r²SCAN+rVV10 predicts that HCl/a-Al₂O₃ (coverage 14.4 nm⁻², clean starting surface) (A = 1.11 nm² per surface cell) (remark: a rebuilt layer, which a real surface needn't reach; from a provisional projection; one patch of a glass that a learned potential made) has a mean H-O ICOHP (added H bonded to 1 O) of -8.80 eV and a mean H-O bond order ICOBI (added H bonded to 1 O) of 0.71.